Simulation summary

Task: estimate the r2SCAN+rVV10 result for an inhibitor layer of ethanol (bound by EtOH → C2H5O* + H*, opening a bond of the surface) on NH2/NH-terminated amorphous Si3N4 (4.3 NH2/nm², 4.3 NH/nm²) (0.9 molecules per nm² in a 1.16 nm² surface cell) (remark: one patch of a glass that a learned potential made; sensitive to the site; the slab has a lower form; this layer may not form).
Answer: mean length of the O-Si bonds to the surface 1.66 Å, mean Bader charge of a molecule's largest adsorbed fragment -0.86 e and change in the cell's dipole moment from the uninhibited surface (positive if its positive end points outward) -0.03 e Å